Computed values

According to PBEsol, FeB-type titanium monosilicide (space group Pnma, No. 62) has a density of states N(E) averaged over approximately E_F ± 0.4 eV of 0.400 states/eV per atom.

At the PBE level, an ultrathin sheet of Fe2AsPTe6 shows a largest atomic spin magnetic moment of 0.074 μB.

At the r2SCAN level, orthorhombic PtPdSi2 (010) (space group Pmn21, No. 31) (5.6 Å film) (remark: doubtful: it includes the strain energy of another functional's geometry) shows a surface formation energy of 1.63 J/m^2.

At the PBE+D3(BJ) level, an ultrathin sheet of rhombohedral tantalum disulfide (TaS2) (space group R-3m, No. 166) (5 layers) shows an energy of cleavage of 0.56 J/m^2.

At the PBE+D3(BJ) level, the (10-10) surface of wurtzite GaSb (space group P63mc) (3.7 Å film) (remark: doubtful: it includes the strain energy of another functional's geometry) shows a surface formation energy of 0.55 J/m^2.

According to PBE, the Ti_Ga defect in rhombohedral IGZO (InGaZnO4) (space group R3m, No. 160) (1 in 4) has a substitutional energy of -2.42 eV.

According to HSE06@PBE, a sheet of InS has a VBM depth below vacuum of 6.22 eV.

According to r2SCAN, the B_Si defect in beta-silicon carbide (1 in 16) has a substitutional energy of 2.61 eV.

At the PBE level, the (010) surface of TaNbAsP (space group Imm2) (6.8 Å film) shows a work function Φ of 4.70 eV.

According to PBE, monoclinic Rh3Co2Al5 (100) (space group C2/m, No. 12) (12.0 Å film) has a work function Φ of 4.53 eV.

According to PBE0, trigonal ordered Mg0.5Zn0.5O (space group P3m1, No. 156) has a calculated width of the largest electronic gap close to E_F of 3.903 eV and a calculated energy gap between occupied and unoccupied states of 3.903 eV. Measurements on Mg0.5Zn0.5O (alloy) find a band gap of 4.5 eV (film).

At the PBE level, the Al_In defect in tetragonal ordered Sc0.75In0.25N (space group I4/mmm, No. 139) (1 in 4) shows a substitutional energy of -2.54 eV.

At the r2SCAN level, the Ge_Si^0 defect (next to 4 C) in trigonal Ge2SiC (space group P3m1, No. 156) (32-atom cell, from the pure elements) shows a defect formation energy of 0.52 eV.

According to PBE, the N_O defect (5-fold site) in monoclinic ordered Rb0.5Na0.5HO (space group Pm, No. 6) (under +1% of biaxial strain in the (001) plane (on the ordered crystal's own axes), 1 in 12) has a substitutional energy of 4.82 eV.

According to PBE, tetragonal ordered Cd0.2Zn0.8Se (space group I-4m2, No. 119) has a heat of formation of -0.68 eV per atom.

According to PBEsol, the Ge_Si defect (site 2 of 2) in rhombohedral ordered Ba0.75Sr0.25Si2 (space group R32, No. 155) (1 in 16) has a substitutional energy of -0.13 eV.

At the rVV10 level, the V_Te^0 defect (site 6 of 6) in monoclinic SnGe2Sb2Te6 (space group Cm, No. 8) (33-atom cell) shows an average nearest-neighbor outward relaxation at the defect site of 0.410 Å and a largest displacement of a host atom of 0.412 Å.

According to EAM (force field), the (10-10) surface of hcp Ru (space group P63/mmc) (9.3 Å film) has a surface formation energy of 2.93 J/m^2.

At the PBEsol level, an ultrathin sheet of ordered Al0.375Ga0.625Te0.5Se0.25S0.25 shows a heat of formation of -0.46 eV per atom.

At the rev-vdW-DF2 level, an ultrathin sheet of monoclinic ScSb3Se2Te4 (space group Pm, No. 6) (1 layer) shows a harmonic mean of the directional hole effective masses of 0.863 mₑ.

At the rigid-ion Morse (force field) level, tetragonal germanium dioxide (001) (5.8 Å film) shows a surface formation energy of 1.75 J/m^2.

At the PBE level, orthorhombic LaTiGe2 (001) (space group Cmcm, No. 63) (8.3 Å film) shows a density of states N(E) averaged over approximately E_F ± 0.2 eV of 1.055 states/eV per atom.

At the PET-MAD-S 1.6 (machine-learned potential) level, an ultrathin sheet of Mg3Br4Cl2 (remark: doubtful: the cell and its end members may not have kept one structure) shows a mixing enthalpy ΔH_mix with respect to MgCl2 and MgBr2 in the same 2D structure of 1.060 meV atom⁻¹.

At the MACE-MPA-0 (machine-learned potential) level, Sr2PbTiO6 (space group I4/m) shows a heat of formation of -2.55 eV per atom.